Within r²SCAN+rVV10, Tb6PtBr10 in P-1 is found to have a V/N of 31.2 Å³ per atom.

CoIn2Sn in P42/mnm was studied in r2SCAN, where its bulk modulus K equals 65 GPa.

Within r2SCAN, Sn9Sb6OSe2 in Cm is found to have a modulus of rigidity of 17 GPa and an E of 44 GPa.

Within r2SCAN, LaCo2Al2 in P4/nmm is found to have a V/N of 16.9 Å³ per atom.

La6XeO12 in R-3 was studied in r²SCAN+rVV10, where its mass density equals 6.17 g/cc, its E_compound − E_competing phases equals 209 meV atom⁻¹ and its cohesive energy (E_coh) equals 5.95 eV atom⁻¹.

Cu3O4(130) surface in C2/m was studied in r²SCAN+U+rVV10, where its E_vac − E_VBM equals 7.17 eV.

NaLiMgZn2Sn2S8 in P-4 was studied in r2SCAN, where its formation enthalpy equals -0.94 eV atom⁻¹.

Ni2Te3O8 in C2/c was studied in r²SCAN+U, where its largest atom-resolved magnetic moment equals 1.70 Bohr magnetons, its magnetic polarization J equals 0.00 T and its energy of the lowest non-ferromagnetic order relative to the ferromagnetic state equals -8 meV per magnetic atom.

Within r2SCAN, Sc4Zr9S24(021) surface in C2/m is found to have a surface energy per unit area of 0.42 J m⁻².

Y5Sn3(0001) surface in P63/mcm was studied in r2SCAN, where its E_vac − EF equals 2.64 eV.

Within r2SCAN, AlIrF6 in P21/c is found to have a bulk modulus K of 61 GPa.

Be2In3Al2Si2N9 in P1 (non-spin-polarized) was studied in r2SCAN, where its formation enthalpy equals -0.97 eV atom⁻¹.

Lu8Hf3Se18 in C2 was studied in r²SCAN+D4, where its formation enthalpy equals -1.89 eV atom⁻¹.

FeCo3Al4(211) surface in Im-3m (non-spin-polarized) was studied in r2SCAN, where its surface energy per unit area equals 3.05 J m⁻².

Within r2SCAN, Na3In2V3O12 in Ia-3d is found to have a mass density of 4.21 g/cc, an E_compound − E_competing phases of -25 meV atom⁻¹ and a cohesive energy (E_coh) of 5.17 eV atom⁻¹.

Pd2Th5O12 in Cmmm was studied in r2SCAN, where its bulk modulus K equals 195 GPa.

Cs3LiAg2TeS2 in P21/m (start: r²SCAN) was studied in GW (G₀W₀@r²SCAN), where its computed bandgap equals 2.56 eV.

HfTa3Ge4Sb3Te in P4mm was studied in r2SCAN, where its magnetic moment per atom equals 0.00 μ_B/atom.

BaLa2Si28N40 in P1 was studied in r2SCAN, where its formation enthalpy equals -1.29 eV atom⁻¹.

Within r2SCAN, LiCa2ICl4 in P-1 is found to have a V/N of 30.8 Å³ per atom.

Within r2SCAN, Ba3Zr2O6 in I4/mmm is found to have a V/N of 17.5 Å³ per atom.

Within r2SCAN, W3Al in P4/mmm is found to have a magnetic moment per atom of 0.00 μ_B/atom.

Zr3V2MnGe3 in Pmmn was studied in r2SCAN, where its modulus of rigidity equals 81 GPa and its E equals 201 GPa.

Within RPBE, Zr2Co3Ga(10-12) surface in P63/mmc (remark: on (10−12), next to Co and Zr, at a higher saddle than the lowest, with the bond at 1.34 Å) is found to have a RPBE transition-state energy for N2 dissociation of -0.06 eV.